DFT results

Compound	Space group	System	Theory	Remark	Result
a-Al2O3 with a surface OH coverage of 7.2 per nm²	-	reaction O-[C3H9Si]* + Ru(EtCp)2 → O-Ru(EtCp)* + [C3H9Si]EtCp (Ru(EtCp)2 = bis(ethylcyclopentadienyl)ruthenium) at a full inhibitor layer of (dimethylamino)trimethylsilane (bound by SiMe3(NMe2) + H* → SiC3H9* + C2H7N; 2.7 per nm²), less one molecule per cell,, 1.11 nm² of surface per supercell	optB88-vdW//r2SCAN+rVV10	not checked against measurements; one patch of a glass that a learned potential made; the slab has a lower form	ETS − E(separated reactants) 2.26 eV; barrier height measured from the adsorbed state 3.48 eV; reaction energy with the products still adsorbed, referenced to the separated reactants 1.94 eV; reaction energy from the separated reactants to the separated products 3.16 eV
Si2Zr	Cmcm	off-center N_Si, 4c silicon site, first neighbor another silicon atom 2.60 Å away	r2SCAN	not checked against measurements	formation energy relative to the most stable N site in the extreme Zr-rich limit, where a native defect has zero formation energy 0.75 eV; formation energy relative to the most stable N site in the extreme Si-rich limit, where a native defect has zero formation energy 2.54 eV; ΔEf relative to the most stable N site (midpoint chemical potentials) 0.86 eV
aqueous Si(OH)3-OSiH3 + F⁻ reaction (Si–O cleavage, SiO2 cluster model)	-	with 6 extra explicit water molecules and 1 M etchant, via an associative route	ωB97M-V/SMD//B3LYP-D4	this method missed its lab check	electronic energy change on forming the reactant complex from the isolated reactants -64.3 kJ mol⁻¹; Eel(TS1, Si-F formation) − Eel(separated reactants) -38.9 kJ mol⁻¹; electronic energy of INT (adduct) relative to infinitely separated reactants -66.5 kJ mol⁻¹; ΔE(TS2, Si–O cleavage) relative to separated reactants -18.7 kJ mol⁻¹; product complex (PC) electronic energy relative to infinitely separated reactants -46.4 kJ mol⁻¹
gas-phase reaction GeCl3(OH) → GeCl2(OH) + Cl	-	-	a collision-limit estimate on ωB97M(2)//PBE0-D3(BJ)	not checked against measurements	log10 of the upper-bound first-order rate constant (s⁻¹) in the high-pressure limit at 200 °C -24.9; log10 of the upper-bound first-order rate constant (s⁻¹) in the high-pressure limit at 300 °C -17.5; log10 of the upper-bound first-order rate constant (s⁻¹) in the high-pressure limit at 400 °C -12.4
gaseous AlMe2(vinyl)	-	name: dimethyl(vinyl)aluminium	binary-encounter-Bethe (BEB) theory on Hartree-Fock orbitals with an ωB97M-V threshold	not checked against measurements	peak electron-impact total ionization cross section (TICS) 14.0 Å²; electron energy at the ionization cross section maximum 68 eV
ferroelectric Pca2_1 Hf0.5Zr0.5O2(001) film sandwiched between W(110) electrodes under short-circuit conditions	-	8 cation planes thick, ordered alloy, bcc W strained to fit the film, abrupt single-domain model, polarization counted from cubic fluorite, with 1 O removed for each outermost cation at its top interface, polarized toward the top interface, at the interface that the polarization points toward	r2SCAN+rVV10	not checked against measurements; the film reconstructed here	interfacial Zr–W contact density (Zr in the film, W in the electrode) 17.7 per nm²; shortest contact distance between film Zr and electrode W atoms 2.70 Å; mean contact distance d(Zr_film–W_electrode) 3.28 Å; interfacial Hf–W contact density (Hf in the film, W in the electrode) 17.7 per nm²; shortest contact distance between film Hf and electrode W atoms 2.72 Å; mean contact distance d(Hf_film–W_electrode) 3.30 Å
amorphous phase of InGaZnO4 (270 K/ps quench)	-	Ga atom (bonded to 4 O; 3.34 Å from the defect) at an O vacancy holding one H (charge -1; as H on metal; the missing O was bonded to 2 In and 1 Zn; nearest metals In at 1.9 Å, In at 2.0 Å, In at 2.6 Å, Ga at 3.2 Å and Ga at 3.3 Å)	HSE06 on r2SCAN geometries	such values missed their lab check; a learned potential made the glass; metals trap two of the electrons, and in HSE06 such forms are almost never as stable as charge +1; includes a lasting rearrangement of the glass	quadrupole interaction constant C_Q of the ⁷¹Ga nucleus 22.6 MHz
Al(CH3CH(CH2)CH3)Br2 adspecies on the Al-terminated (110) surface of Al3Ti	-	-	detailed balance with unit sticking on RPBE//rev-vdW-DF2	the same calculation in rev-vdW-DF2 missed its lab check on binding energies	log10 k_des(200 °C) in s⁻¹ 10.2; log10 k_des(300 °C) in s⁻¹ 11.5; log10 k_des(400 °C) in s⁻¹ 12.4
H2S adsorbed on bare β-Si3N4(0001)	-	coverage 0.67 per nm², reacted: split into SH (on Si) and H (on N), 1 S-H bond opened	rev-vdW-DF2//r2SCAN+rVV10	not checked against measurements; the surface is metastable, as it has a lower form; other products may be lower	reactive adsorption energy E_ads vs. gas-phase adsorbate (more negative = stronger binding) -3.11 eV
H2O⁺ + Pt(CO)2 + 2e⁻ fragmentation channel of gas-phase Pt(CO)2(OH2) under electron impact	-	-	CCSD(T)//ωB97X-D3(BJ)	not checked against measurements	thermodynamic threshold (T = 0 K) 12.58 eV
pair of neutral Fe and Y atoms in vacuum	-	lowest electronic state found, unrestricted calculation	scalar-relativistic r2SCAN	-	excess of α over β electrons at an interatomic distance of 0.25 Å 1; excess of α over β electrons at an interatomic distance of 0.3 Å 1; excess of α over β electrons at an interatomic distance of 0.35 Å 3; excess of α over β electrons at an interatomic distance of 0.4 Å 3; excess of α over β electrons at an interatomic distance of 0.45 Å 3; excess of α over β electrons at an interatomic distance of 0.5 Å 1
perovskite SrTiO3	-	(110) film clamped to the lattice of LaNiO3, space group Imm2	r2SCAN+rVV10	not checked against measurements	fractional contribution of oxygen to the valence band edge 0.97; Ti contribution to the conduction band minimum 0.92